Computed values

compound	symmetry	case	method	remark	result
GaRhFeZr	F-43m	(001) plane strained biaxially by +1.5%, remaining dimensions unchanged	MACE-MPA-0 (machine-learned potential)	-	frequency of the lowest Γ-point optical mode (negative values denote imaginary frequencies) 143.0 1/cm
VTi₂C₃	P-3m1	-	DFT (PBEsol)	-	average volume per atom 9.5 Å³/atom
MgRb₂CsBr₅	Immm	under biaxial strain of +0.75% in the (100) plane	r²SCAN+D3(BJ)	-	E(ε) − E(0) 0.514 meV per atom; ⟨σ∥⟩ (tension positive) 0.294 GPa
Al₂GaN₃	P-3m1	shear strain of +3.6% between the [0001] and [1-100] directions	PET-OMAD-S (machine-learned potential)	-	E(ε) − E(0) 5.161 meV per atom; shear stress 5.349 GPa
VWRhPt	Pmmm	-	HSE12	-	frequency of the lowest Γ-point optical mode (negative values denote imaginary frequencies) 117.1 1/cm
GaScAg₂SSe₃	P1	-	DFT (r2SCAN)	-	average volume per atom 25.3 Å³/atom
HfSc₂MgO₆	R3	-	SevenNet-0 (machine-learned potential)	-	formation enthalpy -3.39 eV per atom
Sn₂SbAs₅	Fmm2	-	hybrid DFT (HSE06)	doubtful: the cell and its end members may not have kept one structure	energy relative to the composition-weighted average of SnSb₃ and SnAs₃ in their Pmm2 forms -16.86 meV per atom
Au₄W	R-3m	-	r²SCAN-L	-	formation enthalpy 0.21 eV per atom
W₃Ti₂	R-3m	(0001) plane strained biaxially by +3%, remaining dimensions unchanged	EAM (force field)	without LO-TO splitting	highest-frequency Γ mode without LO–TO splitting 269 1/cm
HfWCu4	F-43m	on the lattice of HfWZn4	DFT (PBEsol)	-	magnetic moment 0.23 Bohr magnetons per atom
GaAuYLi	F-43m	-	MACE-MPA-0 (machine-learned potential)	-	bulk elastic modulus 83 GPa
Sc₃La	P-6m2	-	DFT (PBEsol)	-	frequency of the lowest Γ-point optical mode (negative values denote imaginary frequencies) 55.52 1/cm
Ag5Pt	Pmmm	-	MACE-MPA-0 (machine-learned potential)	-	bulk elastic modulus 100 GPa
Nb₂TiBaO₈	P-3m1	uniaxial strain ε = +3% along [11-20]	DFT (PBEsol)	-	frequency of the lowest Γ-point optical mode (negative values denote imaginary frequencies) -45.59 1/cm; mean high-frequency relative permittivity 4.222; direction-averaged n(0) 2.055
Zn₂HgMgO₄	P3m1	-	MACE-MPA-0+D3(BJ) (machine-learned potential)	-	formation enthalpy -1.55 eV per atom